Computed values

Ga2O3 (amorphous), O atom (bonded to 3 Ga at 1.85 to 1.91 Å), defect-free, quenched sample 5 / LAK on r2SCAN geometries (remark: such values missed their lab check; a learned potential made the glass) / ¹⁷O quadrupole coupling C_Q (eQV_zz/h): 4.90 MHz
GaN, Be-B pair (BeGa–BGa), in its lowest form at each charge / DD-r2SCAN (remark: the pair may not be bound; not checked against measurements) / defect relaxation volume in charge state -1 at EF = E_VBM: -19.2 Å^3 / V_rel (q = -1, EF = CBM): -25.2 Å^3 / biaxial strain coefficient of the formation energy ((001) plane, tensile strain positive) in charge state -1, Fermi energy at the valence-band maximum: 427 meV/% / strain derivative of the defect formation energy for uniaxial stress along [100] (tensile strain positive), charge state -1, EF at the VBM, minimum over defect orientations: 137 meV/% / max ∂E_form/∂ε for [100] uniaxial stress, tension positive, maximum taken over orientations, charge state q = -1, εF = VBM: 147 meV/%
aqueous [VO(C6H5O2)2(H2O)2]⁺, distorted octahedral, singlet, ligand bound by 2 phenolic O and 1 phenolic OH, protonated at coordinated phenolic O and phenolic O; ligand, in any protonation state: catecholate / ωB97M-V/SMD//B3LYP-D4 with no outer waters / lowest Wiberg bond order from V to the ligand's phenolic O: 0.87 / highest Wiberg bond order from V to the ligand's phenolic O: 0.90 / Wiberg bond order from V to the ligand's phenolic OH: 0.13 / Wiberg bond order between V and the oxo ligand: 2.14 / smallest V–O(water) Wiberg bond index (WBI): 0.31 / WBI_max(V–OH₂): 0.35
reaction Pt(MeCp)(CH3)3(g) + 4 chd(g) → Pt(s) + MeCpH(g) + 4 C6H6(g) + 2 H2(g) + 3 CH4(g), MeCpH: 1-methylcyclopentadiene, chd: 1,3-cyclohexadiene / CCSD(T) with measured sublimation enthalpies / ΔH_298K for the reaction: -4.16 eV
clean Ru(0001) surface, band of the symmetric Ru-Al stretch of Al bonded to C, O and three Ru (mixed with the skeletal bend at Al bonded to C, O and three Ru; motion of the slab's own bonds; one mode per cell) at the reacting site after the step AlMe2(OiPr) → AlMe(OiPr)* + Me*, 1.0 nm² cell / DFT-PBEsol (remark: such values missed their lab check in r2SCAN+rVV10; the product may have lower forms) / ω_harm: 293 cm⁻¹
InGaZnO4 (space group P2/m), W on In's site next to interstitial F, Ga and Zn ordered in rows, charge +1, spin 1/2, on the In site with 6 O at a mean 2.19 Å, about Cs symmetry, nucleus: Ga with 5 O at 1.86 to 2.09 Å, 3.64 Å from the atom with the most spin / DFT-HSE06 (remark: sensitive to the k-mesh; the isotropic part lacks core polarization) / A_iso(⁶⁹Ga): 11.1 MHz / ⁶⁹Ga anisotropic hyperfine parameter b (A∥ = a + 2b): 0.55 MHz
HfO2 (space group Pca21), F on O's site next to Sr on Hf's site, charge 0, spin 1/2, on the O site with 3 Hf at a mean 2.10 Å, about C1 symmetry, nucleus: O with 1 O at 2.07 Å, 2 Hf at 2.08 Å and 1 Sr at 2.33 Å, with the most spin / PBEsol on HSE06 geometries (remark: this charge is never the stable one; the electron may be partly the host's own) / ¹⁷O A_iso: -36.2 MHz / ¹⁷O anisotropic HFCC A_aniso (A∥ = A_iso + 2A_aniso): -78.5 MHz / ¹⁷O quadrupole coupling constant: -7.51 MHz / net unpaired spin inside the atomic Voronoi polyhedron: 0.496 electrons
In2O3 (amorphous), O atom (bonded to 4 In; 3.54 Å from the defect) at an O vacancy holding one H (charge +1; as H on metal; the missing O was bonded to 4 In; nearest metals In at 2.0 Å, In at 2.3 Å, In at 2.4 Å, In at 2.8 Å and In at 4.0 Å) / HSE06 on r2SCAN geometries (remark: such values missed their lab check; a learned potential made the glass) / ¹⁷O quadrupole coupling C_Q (eQV_zz/h): 2.33 MHz
Si(110), with one F on each top Si atom, etch step F2(g) → F (on a further Si) + F (on the site's neighbour Si), with the surface's Si-Si parted (the first reaction of F2 near the Si-Si chain bond of (*Si)(*SiF)2SiF), 1.25 nm² cell / HSE06-D3(BJ)//r2SCAN+rVV10 (remark: r2SCAN+rVV10 missed its lab check on barriers; a lower path may exist; another bond may react more easily) / energy barrier from the adsorbed reactants to the transition state: 0.31 eV / ETS (relative to separated reactants): 0.27 eV / reverse barrier: 6.92 eV / overall barrier height (largest energy of any state relative to any preceding state): 0.31 eV
4H-SiC (space group P6_3mc), Mg-Cl pair (MgSi–ClC), 4H polytype, charge +1, on the C site with 4 Si at 1.89 Å and the Si site with 4 C at 1.89 to 1.90 Å, atom: Cl with 3 Si at 2.24 to 2.31 Å and 1 Mg at 2.33 Å, part of the defect / PBEsol ΔSCF on r2SCAN geometries (remark: such values missed their lab check, which had only other elements) / Cl 2p core-level binding energy shift relative to substitutional Cl on the C site in charge state +3: -0.89 eV
F on O's site in amorphous In-Ga-Zn oxide (In:Ga:Zn = 1:3:6), at an O site originally bonded to Ga at 1.93 Å, Zn at 1.96 Å, Zn at 1.99 Å, Zn at 2.05 Å / DFT-r2SCAN (remark: a learned potential made the glass; not checked against measurements; one site in one model; one of its charges may have a lower form; includes a lasting rearrangement of the glass; in a larger cell the conduction band may take its electrons) / (1+/1−) charge transition level below the CBM: -1.30 eV
SiO2(101) (α-cristobalite, 4.9 single silanols/nm²), band of the antisymmetric deformation of CH3 bonded to C (2 modes per cell) at the reacting site after the step Hf-O-H* + ZnEt2 → Hf-O-ZnEt* + C2H6 (earlier: HfCl4 binds at O-H and loses Cl as HCl, then H2O replaces the grafted group's Cl with OH, releasing HCl (three times)), 1.6 nm² cell / DFT-PBEsol (remark: such values missed their lab check in r2SCAN+rVV10; another conformer than in r2SCAN+rVV10; the product may have lower forms) / intensity-weighted mean harmonic frequency: 1426 cm⁻¹
reaction Rh(CH2CHCHCH2)(Cp)* → Rh(cyclo[CCHCHCHCH])(CH2CHCHCH2)* + H* on Rh(211) precovered with 1.7 (Cp) per nm², 1.78 nm² cell / r2SCAN+rVV10//rev-vdW-DF2 (remark: the same calculation in rev-vdW-DF2 missed its lab check on clean surfaces' barriers; the layer rearranges into a higher form than its reference, and a lower one may exist; the search may have missed a lower arrangement of the layer; the slab's lower magnetic state isn't used) / activation energy from the adsorbed reactant: 0.45 eV / Ea,app (from the gas-phase reactant): -2.87 eV / ΔΔE_TS (covered − clean, each vs. gas phase): 1.00 eV
the reaction MoF5* → MoF4* + F* on Si-terminated Mo3Si(110) precovered with 17.7 Si per nm², 1.35 nm² cell / harmonic transition-state theory on RPBE//rev-vdW-DF2 (remark: the surface itself rearranges; the barrier may be too high, as the path starts above the reactants' lowest state; the search may have missed a lower arrangement of the layer; the barrier may be too low, as DFT didn't follow the whole path) / log10 of the forward rate coefficient in s⁻¹ at 200 °C: 10.2 / log10 of the forward rate coefficient in s⁻¹ at 300 °C: 10.6 / log10 of the forward rate coefficient in s⁻¹ at 400 °C: 11.0 / log₁₀(k_−1/s⁻¹), reverse step, per site with θ = 1 for each reacting adsorbate, T = 300 °C: 1.6
SnSSe (S-Sn-Se from the bottom) on HfSe2 bilayer as its top layer slides from the AbC AcB into the AbC BaC stacking, sites lettered from the bottom, anions in capitals, strained to a common lattice / optB86b-vdW (remark: not checked against measurements; rough, as the gap is nearly or fully closed; sensitive to the choice of valence shells) / areal interlayer binding energy of the AbC AcB stacked bilayer: 20.78 meV/Å² / sliding barrier out of AbC AcB stacking: 19.74 meV per unit cell / areal sliding energy barrier out of AbC AcB stacking: 1.630 meV/Å² / sliding barrier out of AbC BaC stacking: 11.76 meV per unit cell / τ_max for interlayer sliding out of AbC AcB stacking: 364 MPa
dissociation of adsorbed AlH2(CH3) into AlH(CH3)* and H* on Al-terminated Ni2Al3(10-11) / rev-vdW-DF2 (remark: this method puts whole depositions too far uphill) / reaction energy relative to isolated adsorbed species, without coadsorbate interactions: -0.04 eV